Formula	Space group	Case	Method	Result
(010)-oriented Zn3SeS2 surface	Cc	outermost layer Zn2SeS, subsurface Zn2S2, from the bulk band edges	DFT-r2SCAN	ionisation energy 6.15 eV
Tl2IF5	P-1	-	r²SCAN+rVV10	exfoliation energy 26.0 meV Å⁻²; E_exf 85 meV per atom; monolayer IP 6.06 eV